hybrid DFT (HSE06) gives Ge substituting for As (site 6 of 6) in InGa3Al2As6 (space group P1) (1 in 12) (remark: doubtful: it includes the strain energy of another functional's geometry) an energy of substitution of 2.10 eV. PET-OMat-S (machine-learned potential) gives Sr substituting for Ca in orthorhombic CaCuIn2 (space group Cmcm) (1 in 8) an energy of substitution of 0.14 eV. SCAN+rVV10 gives S substituting for N in δ′-NTi2 (1 in 10) (remark: doubtful: it includes the strain energy of another functional's geometry) an energy of substitution of 2.72 eV. DFT (r2SCAN) gives S substituting for Se (next to 1 Mo and 2 Ti) in a sheet of Ti2ZrMoSe8 (1 in 16) an energy of substitution of -0.31 eV. DFT (LDA) predicts that Al substituting for Fe in cubic Fe4MnSc (space group F-43m) (1 in 16) (remark: doubtful: it includes the strain energy of another functional's geometry) has an energy of substitution of -0.89 eV. DFT (r2SCAN) gives Zr substituting for Nb in hexagonal CMoNbRu (space group P-6m2) (1 in 8) an energy of substitution of -0.25 eV. DFT (r2SCAN) predicts that Pb substituting for Te (site 1 of 5) in Ga7Te10 (space group R32) (1 in 20) (remark: doubtful: it includes the strain energy of another functional's geometry) has an energy of substitution of 1.85 eV. hybrid DFT (HSE06) gives Ge substituting for In (site 1 of 2) in triclinic AsInPd3 (space group P1) (1 in 6) (remark: doubtful: it includes the strain energy of another functional's geometry) an energy of substitution of 0.26 eV. DFT (PBEsol) predicts that Pd substituting for Co in tetragonal CoIn5La (space group P4/mmm) (1 in 4) has an energy of substitution of -1.28 eV. DFT (r2SCAN) predicts that Ta substituting for Pt in PtIn2 (space group Fm-3m) (1 in 8) has an energy of substitution of 4.16 eV. MACE-MPA-0 (machine-learned potential) predicts that Be substituting for Si in tetragonal Hf2Si (space group I4/mcm) (1 in 8) has an energy of substitution of 1.95 eV. DFT (PBEsol) gives B substituting for Se (site 2 of 2) in Sc4Se3S (space group Cmmm) (1 in 12) an energy of substitution of 1.66 eV. MACE-MPA-0 (machine-learned potential) gives Mn substituting for Ru in cubic HfNiRuSc (space group F-43m) (1 in 8) an energy of substitution of 1.31 eV. SevenNet-0 (machine-learned potential) predicts that Au substituting for Si in Heusler-type Mn3Si (1 in 8) has an energy of substitution of 2.49 eV. hybrid DFT (HSE06) predicts that Pb substituting for Na in hexagonal NaO2Tl (space group P63/mmc) (1 in 8) (remark: doubtful) has an energy of substitution of 2.11 eV. r²SCAN+D3(BJ) predicts that Se substituting for As in TeAsI (space group C2/m) (1 in 12) (remark: doubtful) has an energy of substitution of 0.92 eV.